Simulation summary

Within r²SCAN, B4 Ti1 Y1 (space group Immm) is found to have a net spin moment of 0.00 Bohr magnetons per atom.

Within GGA-PBE, YPt2Al3 (space group P6/mmm) is found to have a net spin moment of 0.00 Bohr magnetons per atom.

CuMg(OH)2F2 (space group Fdd2) was studied in r²SCAN+rVV10, where its net spin moment equals 0.00 Bohr magnetons per atom.

Within HSE, Ba2 Cl2 O2 Pd1 (space group I4/mmm) is found to have a net spin moment of 0.00 Bohr magnetons per atom.

Cu2FeO4 (space group Fd-3m) was studied in r²SCAN, where its net spin moment equals 0.29 Bohr magnetons per atom.

Ra2Fe2O5 (space group I4/mmm) was studied in r²SCAN+U, where its net spin moment equals 0.00 Bohr magnetons per atom.

Within r²SCAN, Cu1 Mg3 Ni1 Sb3 (space group P3m1) is found to have a net spin moment of 0.00 Bohr magnetons per atom.

Within GGA-PBE, P2 Sn1 U1 (space group P4/nmm) is found to have a net spin moment of 0.58 Bohr magnetons per atom.

Cd2 Pb1 Zr4 (space group Cmmm) was studied in r²SCAN, where its net spin moment equals 0.00 Bohr magnetons per atom.

cadmium pyroborate (space group P-1) was studied in GGA-PBE, where its net spin moment equals 0.00 Bohr magnetons per atom.

La1 Sb1 Te1 (space group P4/nmm) was studied in rev-vdW-DF2, where its net spin moment equals 0.00 Bohr magnetons per atom.

Cu2 Mg1 O3 (space group Pmmn) was studied in r²SCAN, where its net spin moment equals 0.00 Bohr magnetons per atom.